DFT results

| formula | symmetry | theory | result | experimental value |
|---|---|---|---|---|
| pyrite-type ruthenium disulfide | - | HSE06 | calculated least direct gap 2.11 eV | smallest direct gap 1.85 eV |
| Sn3GeO8 | Immm | HSE06 | calculated least direct gap 2.57 eV | - |
| hexagonal Cs₂S₂O₆ (cesium dithionate) | P6₃mc | HSE06 | calculated least direct gap 6.95 eV | - |
| hexagonal RbSnIO₆ | P6₃22 | HSE06 | calculated least direct gap 4.40 eV; calculated band gap with spin-orbit coupling 4.25 eV | - |
| Ga7OsTa8F48 | P1 | HSE06 | calculated least direct gap 2.85 eV | - |
| monoclinic La₂ZnSnO₆ | P2₁/c | HSE06 | calculated least direct gap 4.69 eV | - |
| rhombohedral Cu₄ZnP₁₀ | R3m | HSE06 | calculated least direct gap 0.29 eV | - |
| zinc-blende ZnSe | - | HSE06 | calculated least direct gap 2.48 eV | band gap 2.58 eV (298 K) |
| monoclinic Sr₂GeO₄ (strontium orthogermanate) | P2₁/c | HSE06 | calculated least direct gap 5.52 eV; calculated band gap with spin-orbit coupling 5.52 eV | - |
| triclinic NaCa₂GeO₄F | P1 | HSE06 | calculated least direct gap 5.35 eV; density 3.39 g/cm³; energy above competing phases 20 meV/atom | - |
| Sr2LaGaO5 | Pna21 | HSE06 | calculated least direct gap 5.34 eV; calculated band gap with spin-orbit coupling 5.33 eV | - |
| monoclinic Li₂Mg₃Cl₈ | C2/m | HSE06 | calculated least direct gap 6.94 eV | - |